Simulation summary

Q: What does PBE0-D3(BJ)//ωB97X-D3(BJ) give for the gas-phase dissociative electron attachment e⁻ + tBuCOOH → (CH3)3CCO2 + H⁻ (parent molecule: pivalic acid) (remark: not checked against measurements)?
A: The reaction threshold energy from thermochemistry at 0 K is 3.81 eV.

Q: What does transition-state theory on rev-vdW-DF2//r²SCAN+rVV10 give for the reaction N-H* + HfCp(NMe2)3 → N-Hf(C5H5)(NMe2)2* + HNMe2 (HfCp(NMe2)3 = (cyclopentadienyl)tris(dimethylamido)hafnium) at a full inhibitor layer of methanesulfonic acid (bound by MeSO3H + NH2* → CH3SO3* + NH3; 3.4 per nm²), less one molecule per cell, on amorphous Si₃N₄ with 4.3×10¹⁴ cm⁻² NH₂ and 4.3×10¹⁴ cm⁻² NH (1.16 nm² cell, gas at 10 Pa) (remark: not checked against measurements; a spectator ligand has slipped on or left its metal; its edge-sharing tetrahedra may be unusually reactive; no saddle was found; one patch of a glass that a learned potential made; the products lie above the transition state; the slab has a lower form; with estimated vibrations)?
A: The log10 of the site-normalized net reaction rate in s⁻¹ at 150 °C, with competing channels neglected is -20.7, the log10 of the site-normalized net reaction rate in s⁻¹ at 250 °C, with competing channels neglected is -17.5 and the log10 of the site-normalized net reaction rate in s⁻¹ at 350 °C, with competing channels neglected is -15.4.

Q: What does HSE give for H_i defect in amorphous In-Ga-Zn oxide, cation ratio In:Ga:Zn = 5:1:6 (162-atom sample no. 1) (remark: a learned potential made the glass; not checked against measurements; the RPA puts such levels lower in energy; the trap may ionise in a larger cell)?
A: The thermodynamic (+1/-1) level measured downwards from the conduction band minimum, with the site optimized separately for each charge state is -0.87 eV.

Task: estimate the CCSD(T)//ωB97X-D3(BJ) result for the ionizing collision of an electron with a free CH₃Br molecule producing CH₂Br + H⁺ + 2e.
Answer: reaction threshold energy from thermochemistry at 0 K 17.86 eV